Calculated properties

Formula; Case; Functional; Remark; Result
surface reaction *HCl → *Cl + *H on the Rh(111) surface already carrying 4.0 chlorine atoms per nm²; surface cell area 1.01 nm²; harmonic transition-state theory on RPBE//rev-vdW-DF2; "any barrier to entering the layer is left out; the saddle is mainly another motion than the bond's breaking"; log10 of the reaction probability per collision from the gas (300 °C, if the layer doesn't block it) -4.7
MoOCl₄(a) → MoCl₄(a) + O(a) on the Mo(110) surface with a preadsorbed boron density of 23.2 atoms/nm²; surface cell area 1.12 nm²; harmonic transition-state theory on rev-vdW-DF2; "this method missed its lab check on clean surfaces' barriers; an earlier saddle may be higher; may be too fast, as any rise to the separated fragments isn't counted"; log10 of the reaction probability per collision from the gas (300 °C) 0.0
reaction Ru(EtCp)(dmpd)* → Ru(CH3C(CH)CHC(CH2)CH3)(EtCp)* + H* on Ru(0001) precovered with 7.5 NH per nm²; 1.59 nm² cell, dmpd: 2,4-dimethylpentadienyl; harmonic transition-state theory on optB88-vdW//rev-vdW-DF2; "the same calculation in rev-vdW-DF2 missed its lab check on clean surfaces' barriers; any barrier to entering the layer is left out; may be too fast, as any rise to the separated fragments isn't counted"; log10 of the reaction probability per collision from the gas (300 °C, if the layer doesn't block it) -2.1
reaction Cu(acac)2* → Cu(acac)* + acac* on Al-terminated θ-CuAl2(001) precovered with 1.6 acac per nm²; 1.83 nm² cell, acac: acetylacetonate; harmonic transition-state theory on r²SCAN+rVV10//rev-vdW-DF2; "the same calculation in rev-vdW-DF2 missed its lab check on clean surfaces' barriers; the barrier may be far too high, as the path may not begin at the reactant's lowest pose; the saddle has no imaginary mode on a rigid slab; the surface itself rearranges; may be too fast, as any rise to the separated fragments isn't counted"; log10 of the reaction probability per collision from the gas (300 °C, if the layer doesn't block it) 0.0
O₂* → 2 O* step over Ir(111) with ethylcyclopentadienyl (EtCp) preadsorbed at 1.9 ligands/nm²; surface cell area 1.61 nm²; harmonic transition-state theory on optB88-vdW//rev-vdW-DF2; "the same calculation in rev-vdW-DF2 missed its lab check on clean surfaces' barriers; any barrier to entering the layer is left out"; log10 of the reaction probability per collision from the gas (300 °C, if the layer doesn't block it) 0.0